First-principles data

* amorphous In-Ga-O with In:Ga = 1:2, In atom (bonded to 5 O at 2.04 to 2.25 Å), no defects, quench #6: LAK on r2SCAN geometries (remark: such values missed their lab check, which had only other elements; a learned potential made the glass) ¹¹⁵In nuclear quadrupole coupling constant (C_Q) -226 MHz
* a-InGaZnO (In:Ga:Zn = 3:1:1), In atom (bonded to 6 O; 2.58 Å from the defect) at interstitial H (charge -1; as a hydroxyl; nearest metals Ga at 2.5 Å, In at 2.6 Å, In at 2.6 Å, Ga at 2.6 Å and In at 3.1 Å): LAK on r2SCAN geometries (remark: such values missed their lab check, which had only other elements; a learned potential made the glass; metals trap two of the electrons, and in HSE06 such forms are almost never as stable as charge +1) ¹¹⁵In nuclear quadrupole coupling constant (C_Q) -209 MHz
* amorphous In2O3 (a-In2O3), In atom (bonded to 5 O; 3.58 Å from the defect) at interstitial H (charge -1; as H on metal; nearest metals In at 1.9 Å, In at 2.8 Å, In at 2.8 Å, In at 3.1 Å and In at 3.5 Å): r2SCAN meta-GGA (remark: such values missed their lab check, which had only other elements; a learned potential made the glass; usually not the lowest form at this charge) ¹¹⁵In nuclear quadrupole coupling constant (C_Q) 282 MHz, η (EFG) 0.38
* amorphous In-Zn-O with In:Zn = 1:2, In atom (bonded to 6 O; 3.80 Å from the defect) at an O vacancy holding one H (charge +1; as H on metal; the missing O was bonded to 2 In and 2 Zn; nearest metals Zn at 1.9 Å, In at 2.1 Å, In at 2.2 Å, Zn at 2.7 Å and Zn at 3.4 Å): HSE06 on r2SCAN geometries (remark: such values missed their lab check, which had only other elements; a learned potential made the glass; includes a lasting rearrangement of the glass) ¹¹⁵In nuclear quadrupole coupling constant (C_Q) -179 MHz
* amorphous In-Ga-O with In:Ga = 3:1, In atom (bonded to 5 O at 2.04 to 2.19 Å), no defects, quench #5: LAK on r2SCAN geometries (remark: such values missed their lab check, which had only other elements; a learned potential made the glass; the sign means little, as η is near 1) ¹¹⁵In nuclear quadrupole coupling constant (C_Q) 180 MHz
* amorphous In-Zn-O with In:Zn = 5:1, In atom (bonded to 5 O; to 6 O without the defect; 2.52 Å from the defect) at an O vacancy (charge +2; the missing O was bonded to 4 In; nearest metals In at 2.4 Å, In at 2.4 Å, In at 2.5 Å, In at 2.6 Å and Zn at 3.7 Å): r2SCAN meta-GGA (remark: such values missed their lab check, which had only other elements; a learned potential made the glass) ¹¹⁵In nuclear quadrupole coupling constant (C_Q) 296 MHz, η (EFG) 0.87
* a-InGaZnO (In:Ga:Zn = 5:1:6), In atom (bonded to 6 O at 2.12 to 2.26 Å), no defects, quench #7: r2SCAN with semicore states (remark: such values missed their lab check, which had only other elements; a learned potential made the glass) ¹¹⁵In nuclear quadrupole coupling constant (C_Q) -127 MHz
* amorphous In-Ga-Zn oxide (In:Ga:Zn = 2:3:1), In atom (bonded to 5 O at 2.09 to 2.17 Å), defect-free, quenched sample 8: LAK on r2SCAN geometries (remark: such values missed their lab check, which had only other elements; a learned potential made the glass) ¹¹⁵In nuclear quadrupole coupling constant (C_Q) 120 MHz
* a-InGaZnO (In:Ga:Zn = 10:1:1), In atom (bonded to 5 O at 2.06 to 2.45 Å), no defects, quench #6: r2SCAN with semicore states (remark: such values missed their lab check, which had only other elements; a learned potential made the glass) ¹¹⁵In nuclear quadrupole coupling constant (C_Q) 162 MHz
* a-InGaZnO (In:Ga:Zn = 2:1:1), In atom (bonded to 6 O; 3.60 Å from the defect) at an O vacancy holding one H (charge +1; as H on metal; the missing O was bonded to 1 In, 2 Ga and 1 Zn; nearest metals Ga at 1.8 Å, Zn at 1.8 Å, In at 2.2 Å, Ga at 2.9 Å and In at 3.7 Å): r2SCAN meta-GGA (remark: such values missed their lab check, which had only other elements; a learned potential made the glass) ¹¹⁵In nuclear quadrupole coupling constant (C_Q) -152 MHz, η (EFG) 0.83
* a-InGaZnO (In:Ga:Zn = 4:1:1), In atom (bonded to 6 O at 2.16 to 2.41 Å), no defects, quench #5: LAK on r2SCAN geometries (remark: such values missed their lab check, which had only other elements; a learned potential made the glass) ¹¹⁵In nuclear quadrupole coupling constant (C_Q) 264 MHz
* amorphous In-Zn-O with In:Zn = 1:3, In atom (with a share of the trapped electrons; neighbours O at 2.03, 2.17 and 2.18 Å; nearest metal Zn at 2.51 Å; 3.35 Å from the defect) at interstitial H (charge -1; as a hydroxyl; nearest metals Zn at 2.5 Å, Zn at 2.6 Å, Zn at 2.7 Å, Zn at 2.7 Å and In at 2.9 Å): HSE06 on r2SCAN geometries (remark: such values missed their lab check, which had only other elements; a learned potential made the glass; it may ionize in a larger cell; metals trap two of the electrons, and in HSE06 such forms are almost never as stable as charge +1; includes a lasting rearrangement of the glass) ¹¹⁵In nuclear quadrupole coupling constant (C_Q) -402 MHz, η (EFG) 0.59
* a-InGaZnO (In:Ga:Zn = 1:2:1), In atom (bonded to 6 O at 2.07 to 2.50 Å), no defects, quench #6: r2SCAN with semicore states (remark: such values missed their lab check, which had only other elements; a learned potential made the glass) ¹¹⁵In nuclear quadrupole coupling constant (C_Q) 410 MHz
* amorphous InGaZnO4 (a-InGaZnO4), In atom (with a share of the trapped electrons; neighbours O at 2.08, 2.17 and 2.26 Å; nearest metal Ga at 2.64 Å; 1.57 Å from the defect) at an O vacancy with one H 2.2 Å away (charge -1; as H on metal; the missing O was bonded to 1 In, 1 Ga and 1 Zn; the metals nearest to the vacant site are In at 1.6 Å, Ga at 1.7 Å, Zn at 2.5 Å, Zn at 2.7 Å and Ga at 3.7 Å): r2SCAN meta-GGA (remark: such values missed their lab check, which had only other elements; a learned potential made the glass; metals trap two of the electrons, and in HSE06 such forms are almost never as stable as charge +1) ¹¹⁵In nuclear quadrupole coupling constant (C_Q) 361 MHz, η (EFG) 0.74
* amorphous In-Ga oxide (In:Ga = 2:1), In atom (bonded to 5 O; 2.32 Å from the defect) at an O vacancy (charge +2; the missing O was bonded to 4 In; nearest metals In at 2.3 Å, In at 2.3 Å, In at 2.5 Å, In at 2.7 Å and Ga at 3.8 Å): HSE06 on r2SCAN geometries (remark: such values missed their lab check, which had only other elements; a learned potential made the glass) ¹¹⁵In nuclear quadrupole coupling constant (C_Q) -236 MHz
* amorphous In-Ga-O with In:Ga = 1:1, In atom (bonded to 4 O; to 5 O without the defect; 3.89 Å from the defect) at an O vacancy with one H 3.3 Å away (charge -1; as H on metal; the missing O was bonded to 1 In and 2 Ga; the metals nearest to the vacant site are In at 1.5 Å, Ga at 1.7 Å, Ga at 2.7 Å, Ga at 3.5 Å and In at 3.7 Å): LAK on r2SCAN geometries (remark: such values missed their lab check, which had only other elements; a learned potential made the glass; metals trap two of the electrons, and in HSE06 such forms are almost never as stable as charge +1) ¹¹⁵In nuclear quadrupole coupling constant (C_Q) 266 MHz
* amorphous In-Zn-O with In:Zn = 2:1, In atom (neighbours O at 2.09, 2.10, 2.11, 2.17 and 2.48 Å; H at 1.87 Å; nearest metal Zn at 3.21 Å; 1.87 Å from the defect) at an O vacancy holding two H (charge 0; as two H on metals; the missing O was bonded to 3 In and 1 Zn; nearest metals In at 2.0 Å, In at 2.1 Å, In at 2.4 Å, Zn at 2.7 Å and In at 3.3 Å): LAK on r2SCAN geometries (remark: such values missed their lab check, which had only other elements; a learned potential made the glass) ¹¹⁵In nuclear quadrupole coupling constant (C_Q) 210 MHz, η (EFG) 0.60
* a-InGaZnO (In:Ga:Zn = 3:2:1), In atom (bonded to 5 O at 2.08 to 2.18 Å), no defects, quench #3: r2SCAN with semicore states (remark: such values missed their lab check, which had only other elements; a learned potential made the glass) ¹¹⁵In nuclear quadrupole coupling constant (C_Q) 176 MHz
* amorphous In-Ga-Zn oxide (In:Ga:Zn = 2:1:3), In atom (bonded to 5 O; 3.95 Å from the defect) at an O vacancy (charge +2; the missing O was bonded to 3 In and 1 Zn; nearest metals In at 2.3 Å, In at 2.3 Å, In at 2.4 Å, Zn at 2.8 Å and Zn at 3.3 Å): r2SCAN meta-GGA (remark: such values missed their lab check, which had only other elements; a learned potential made the glass) ¹¹⁵In nuclear quadrupole coupling constant (C_Q) 161 MHz, η (EFG) 0.33
* a-InGaZnO (In:Ga:Zn = 4:2:3), In atom (bonded to 6 O; 3.69 Å from the defect) at an O vacancy with one H 3.7 Å away (charge -1; as H on metal; the missing O was bonded to 1 In, 1 Ga and 2 Zn; the metals nearest to the vacant site are Zn at 1.6 Å, In at 2.0 Å, In at 2.2 Å, Zn at 2.3 Å and Ga at 3.0 Å): LAK on r2SCAN geometries (remark: such values missed their lab check, which had only other elements; a learned potential made the glass; it may ionize in a larger cell; metals trap two of the electrons, and in HSE06 such forms are almost never as stable as charge +1; the sign means little, as η is near 1) ¹¹⁵In nuclear quadrupole coupling constant (C_Q) 102 MHz
* amorphous In-Zn-O with In:Zn = 1:5, In atom (bonded to 6 O at 2.11 to 2.31 Å), no defects, quench #6: LAK on r2SCAN geometries (remark: such values missed their lab check, which had only other elements; a learned potential made the glass) ¹¹⁵In nuclear quadrupole coupling constant (C_Q) 188 MHz
* amorphous In-Ga-Zn oxide (In:Ga:Zn = 5:1:3), In atom (bonded to 5 O; 3.93 Å from the defect) at an O vacancy (charge +2; the missing O was bonded to 2 In and 2 Zn; nearest metals Zn at 1.8 Å, Zn at 2.0 Å, In at 2.4 Å, In at 2.4 Å and Ga at 3.1 Å): r2SCAN meta-GGA (remark: such values missed their lab check, which had only other elements; a learned potential made the glass; includes a lasting rearrangement of the glass) ¹¹⁵In nuclear quadrupole coupling constant (C_Q) 185 MHz, η (EFG) 0.39
* amorphous In-Ga oxide (In:Ga = 1:5), In atom (bonded to 5 O; 3.75 Å from the defect) at an O vacancy (charge +2; the missing O was bonded to 3 Ga; nearest metals Ga at 2.1 Å, Ga at 2.5 Å, Ga at 2.8 Å, Ga at 3.1 Å and Ga at 3.2 Å): LAK on r2SCAN geometries (remark: such values missed their lab check, which had only other elements; a learned potential made the glass) ¹¹⁵In nuclear quadrupole coupling constant (C_Q) -269 MHz
* a-InGaZnO (In:Ga:Zn = 1:1:2), In atom (bonded to 6 O; 2.82 Å from the defect) at interstitial H (charge +1; as a hydroxyl; nearest metals In at 2.7 Å, In at 2.8 Å, Zn at 2.9 Å, Zn at 2.9 Å and Ga at 3.1 Å): HSE06 on r2SCAN geometries (remark: such values missed their lab check, which had only other elements; a learned potential made the glass) ¹¹⁵In nuclear quadrupole coupling constant (C_Q) 234 MHz
* amorphous In-Zn-O with In:Zn = 1:1, In atom (bonded to 6 O; 3.73 Å from the defect) at an O vacancy with one H 2.2 Å away (charge -1; as H on metal; the missing O was bonded to 2 In and 1 Zn; the metals nearest to the vacant site are In at 1.6 Å, In at 1.8 Å, Zn at 2.3 Å, In at 3.2 Å and In at 3.3 Å): HSE06 on r2SCAN geometries (remark: such values missed their lab check, which had only other elements; a learned potential made the glass; the structure isn't a minimum in HSE06; it may ionize in a larger cell; metals trap two of the electrons, and in HSE06 such forms are almost never as stable as charge +1) ¹¹⁵In nuclear quadrupole coupling constant (C_Q) 249 MHz